We ran r²SCAN on TiTaNb3C4 (Cm) and found that its average bond length from Nb to its 5 closest atoms is 2.215 angstrom and its average bond length from Ta to its 5 closest atoms is 2.204 angstrom.